| compound | system | theory | remark | result |
|---|---|---|---|---|
| NiSi2 | (553) face, CaF2 type, unreconstructed, vicinal of (111), intact Si-Ni-Si terrace layer, lowest-energy edge (PBEsol, midpoint μ), min. CN = 6 at Ni, stoichiometric | RPBE on rescaled PBEsol geometries | not checked against measurements | surface formation energy 0.95 J m⁻² |
| one Mo atom on free-standing monolayer 1H-MoSe2 with one Mo vacancy | - | r2SCAN+rVV10 | this method missed its lab check | maximum binding energy over all sites, relative to the free atom (positive = bound) 12.13 eV; ΔETS for atom permeation, referenced to the gas-phase atom -4.45 eV; formation energy at the most stable site, referenced to bulk Mo -6.14 eV; formation energy of the pass-through transition state, referenced to bulk Mo 1.55 eV; energy of the lowest-energy site referenced to the adatom on the pristine sheet -11.16 eV; relative energy of the pass-through transition state (zero: adatom on pristine sheet) -3.48 eV |